First-principles data

Within rev-vdW-DF2, CHCCHCHO adsorbed on the Rh(100) surface (remark: this method missed its lab check) is found to have an E_f [CH4(g)/H2O(g)/H2(g) reference] of 3.47 eV.
Within HSE06, interstitial hydrogen close to the interface of o-Hf0.5Zr0.5O2(100) with amorphous Al2O3 (6.4 Å into the orthorhombic Hf0.5Zr0.5O2 from interface 1, bonded to 1 O at charge +1, bonded to 1 Hf + 2 Zr at charge -1, Fermi level at the VBM of orthorhombic Hf0.5Zr0.5O2, against H2 molecules) (remark: one site in one model; the H stays a proton, with its electrons on the stack's own atoms; not checked against measurements) is found to have a defect formation energy E_f for q = 0 of 2.51 eV.
Within optB88-vdW//rev-vdW-DF2, SiCl adsorbed on Ru/Si-terminated CsCl-type RuSi(110) precovered with 6.2 P per nm² (0.97 nm² cell) (remark: the same calculation in rev-vdW-DF2 missed its lab check on clean surfaces) is found to have an E_f [SiH4(g)/HCl(g)/H2(g) reference] of -1.04 eV and a ΔE_ads relative to the clean surface (positive = weaker adsorption) of 0.41 eV.
Within RPBE//rev-vdW-DF2, NH2NH adsorbed on Mo(321) already carrying 6.3 I adatoms per square nanometre (slab area 1.11 × 10⁻¹⁴ cm² per cell) (remark: the same calculation in rev-vdW-DF2 missed its lab check on clean surfaces) is found to have a ΔE_form (ref. NH3(g) and H2(g)) of 1.46 eV and a ΔE_ads relative to the clean surface (positive = weaker adsorption) of 0.92 eV.
Within HSE06, an O vacancy near the interface of HfO2 on Ga-terminated GaAs(001) (2.3 Å into the amorphous HfO2 from interface 2, the lower cation-terminated (001) face of GaAs against HfO2, at a site bonded to 3 Hf, Fermi level at the VBM of GaAs, against O2 molecules) (remark: one site in one model; not checked against measurements) is found to have a defect formation energy E_f for q = 0 of 6.72 eV.
SiH3 adsorbed on I-precovered (5.9 nm⁻²) Si-terminated Mo3Si(110) (slab area 1.35 × 10⁻¹⁴ cm² per cell) was studied in optB88-vdW//rev-vdW-DF2 (remark: the same calculation in rev-vdW-DF2 missed its lab check on clean surfaces; an adsorbed state may be short-lived), where its ΔE_form (ref. SiH4(g) and H2(g)) equals 0.43 eV and its ΔE_ads relative to the clean surface (positive = weaker adsorption) equals 1.41 eV.
CHCHCHCHCCH adsorbed on HfN(100) exposing both Hf and N atoms was studied in rev-vdW-DF2 (remark: this method missed its lab check), where its ΔE_form (ref. CH4(g) and H2(g)) equals 6.61 eV.
Ir(CH3C(O)CHC(CH2)O)(acac)2 adsorbed on Ir(100) (acac: acetylacetonate) was studied in optB88-vdW//rev-vdW-DF2 (remark: the same calculation in rev-vdW-DF2 missed its lab check), where its formation energy referenced to solid Ir and gas-phase CH4, H2O and H2 equals 12.64 eV.
Within HISS, oxygen interstitial defect in amorphous In-Ga-Zn oxide of metal composition In:Ga:Zn = 3:1:1 (at a site where it sits at charge 0 as a peroxide ion, one O bonded to In at 2.23 and 2.26 Å, the other O to In at 2.08 Å and Ga at 2.14 Å, EF at the CBM, referenced to ½O2) (remark: a learned potential made the glass; not checked against measurements, and a related check on crystals missed; a single hole may be bound too weakly; one site in one model; includes a lasting rearrangement of the glass) is found to have an E^f (q = -1) of 0.28 eV.
Within r²SCAN, Si on C's site near the interface of nitrided SiO2 on 4H-SiC(11-20) (6.8 Å into the 4H-SiC from interface 2, at a site bonded to 4 Si, Fermi level at the VBM of 4H-SiC, against Si and graphite) (remark: one site in one model; not checked against measurements) is found to have a defect formation energy E_f for q = +2 of 4.58 eV, a defect formation energy E_f for q = +1 of 4.27 eV and a defect formation energy E_f for q = 0 of 4.34 eV.
interstitial O atom in the vicinity of the a-HfO2/a-InGa3Zn2O8 interface (3.1 Å from interface 1 on the a-HfO2 side, q = +2: 1 Hf + 2 O neighbours, q = -2: 4 Hf neighbours, EF = E_VBM(a-InGa3Zn2O8), O2 molecule as reference) was studied in HISS (remark: one site in one model; includes a wider rearrangement of the stack; the defect moves or rebonds away from this site; not converged with the cell's size; its depth differs with its charge; not checked against measurements), where its defect formation energy E_f for q = -2 equals 6.01 eV.
Within r²SCAN+rVV10//rev-vdW-DF2, the HCO adsorbate on the Ru(10-15) slab with a pre-existing adlayer of 1.8 Cp rings/nm² (slab area 1.69 × 10⁻¹⁴ cm² per cell) (remark: the same calculation in rev-vdW-DF2 missed its lab check on clean surfaces) is found to have an E_f [CH4(g)/H2O(g)/H2(g) reference] of 0.73 eV.
Within optB88-vdW//rev-vdW-DF2, an atomic H adsorbate on the Al termination of RuAl(100) after preadsorption of O to an areal density of 22.3 atoms/nm² (slab area 1.07 × 10⁻¹⁴ cm² per cell) (remark: the same calculation in rev-vdW-DF2 missed its lab check on clean surfaces; the surface itself rearranges; may include a further rebuilding of the surface) is found to have a reaction energy of formation from gaseous H2 of 0.04 eV.
Within rev-vdW-DF2, AlHCl adsorbed on Al/Cu-terminated θ-CuAl2(101) (remark: this method missed its lab check) is found to have a ΔE_form with Al(s) and HCl(g) as reference states of -1.60 eV.
Within r²SCAN, missing O atom near the interface of amorphous ZrO2 with amorphous Al2O3 (depth 2.0 Å in a-ZrO2 from interface 1, site with 3 Zr bonds, Fermi level at the a-ZrO2 valence-band maximum, referenced to O2 molecules) (remark: one site in one model; a nearby site is lower; a lower state of another sort isn't counted; not checked against measurements) is found to have a defect formation energy E_f for q = +1 of 2.94 eV.
Within HSE06 (relaxed in HSE06), interstitial oxygen in amorphous indium zinc oxide (In:Zn = 1:1) (mean over sites, EF = Ec, versus ½O2) (remark: a learned potential made the glass; not checked against measurements, and a related check on crystals missed) is found to have an E^f (q = 0) of 0.85 eV.
Within HSE06, interstitial O near the interface of SiO2 on Si(001) (model 3) (0.1 Å into the Si from interface 1, bonded to 2 Si at charge 0, bonded to 2 Si at charge -2, Fermi level at the VBM of Si, against O2 molecules) (remark: one site in one model; its rebonding leaves an atom further out short of a bond; not checked against measurements) is found to have a defect formation energy E_f for q = -1 of -0.04 eV and a defect formation energy E_f for q = -2 of 1.03 eV.
a Ga vacancy near the interface of pseudomorphic In0.5Ga0.5As on InP(001) (2.3 Å into the In0.5Ga0.5As from interface 1, at a site bonded to 4 As, Fermi level at the VBM of In0.5Ga0.5As, against α-Ga) was studied in HISS (remark: one site in one model; the defect moves or rebonds away from this site; not converged with the cell's size; a hybrid's energy for a metal is a doubtful reference; not checked against measurements), where its defect formation energy E_f for q = +1 equals 3.13 eV, its defect formation energy E_f for q = 0 equals 3.97 eV and its defect formation energy E_f for q = -1 equals 4.95 eV.
Within r²SCAN, H_i near the interface of In0.5Ga0.5P grown pseudomorphically on GaAs(001) (5.3 Å into the In0.5Ga0.5P from interface 1, bonded to 1 P at charge +1, bonded to 1 Ga at charge -1, Fermi level at the VBM of GaAs, against H2 molecules) (remark: one site in one model; not checked against measurements) is found to have a defect formation energy E_f for q = 0 of 1.79 eV.
interstitial hydrogen close to the interface of o-HfO2(100) with amorphous Al2O3 (3.5 Å into the amorphous Al2O3 from interface 1, bonded to 1 O at charge +1, bonded to 2 Al at charge -1, Fermi level at the VBM of orthorhombic HfO2, against H2 molecules) was studied in r²SCAN (remark: one site in one model; not checked against measurements), where its defect formation energy E_f for q = 0 equals 2.47 eV and its defect formation energy E_f for q = -1 equals 4.17 eV.
Within HSE06, interstitial hydrogen near the interfaces of SiO2 with the two polar faces of Al0.25Ga0.75N (1.0 Å into the amorphous SiO2 from interface 1, the metal face, (0001), of Al0.25Ga0.75N against SiO2, bonded to 1 O at charge +1, bonded to 1 Ga at charge -1, Fermi level at the VBM of Al0.25Ga0.75N, against H2 molecules) (remark: one site in one model; the H stays a proton, with its electrons on the stack's own atoms; not checked against measurements) is found to have a defect formation energy E_f for q = 0 of 0.64 eV.
C at an interstitial site near the interface between (0001)-oriented 4H-SiC and its Al2O3 overlayer (3.1 Å into the amorphous Al2O3 from interface 1, the Si face, (0001), of 4H-SiC against Al2O3, bonded to 1 Al + 2 O at charge +2, bonded to 4 Al at charge -4, Fermi level at the VBM of 4H-SiC, against graphite) was studied in r²SCAN (remark: one site in one model; includes a wider rearrangement of the stack; the defect moves or rebonds away from this site; its depth differs with its charge; not checked against measurements), where its defect formation energy E_f for q = -3 equals 7.80 eV.
N on O's site near the interface of monoclinic HfO2(001) on amorphous SiO2 (0.5 Å into the monoclinic HfO2 from interface 2, at a site bonded to 2 Hf + 1 Si, Fermi level at the VBM of monoclinic HfO2, against N2 molecules and O2 molecules) was studied in HSE06 (remark: one site in one model; not checked against measurements), where its defect formation energy E_f for q = +2 equals 3.08 eV, its defect formation energy E_f for q = +1 equals 4.03 eV, its defect formation energy E_f for q = 0 equals 5.08 eV and its defect formation energy E_f for q = -1 equals 7.22 eV.
a Ge vacancy near the SiO2/strained Si0.75Ge0.25(001) interface (in-plane lattice parameter of Si) (4.7 Å into the Si0.75Ge0.25 from interface 2, site bonded to 1 Ge and 3 Si, Fermi level set to the Si0.75Ge0.25 valence-band maximum, relative to Ge) was studied in HSE06 (remark: one site in one model; a nearby site is lower; a lower state of another sort isn't counted; not checked against measurements), where its defect formation energy E_f for q = 0 equals 3.65 eV.